ZrKRbF₆ (R3, no. 146) by r²SCAN -> volume per atom 21.0 Å³ per atom
CuGdLi₈ (Pmma, no. 51) by r²SCAN -> calculated density 2.16 g/cm^3, decomposition energy (negative if stable) 38 meV atom⁻¹, cohesive energy E_c 2.05 eV per atom, Fermi-level density of states 0.48 per eV per atom
Mn₂BaGeTe (I4mm, no. 107) by r2SCAN+rVV10 -> calculated E_gap 0.17 eV
NbTlO₃ (Ima2, no. 46) by r2SCAN with spin-orbit coupling -> valence-band-edge spin splitting calculated with r²SCAN 11 meV, spin splitting at the bottom of the conduction band with the r2SCAN meta-GGA 0.000 meV, Rashba parameter at the conduction band minimum (r2SCAN) 0.05 eV Å, ΔE_valley (VBM, r2SCAN) 11 meV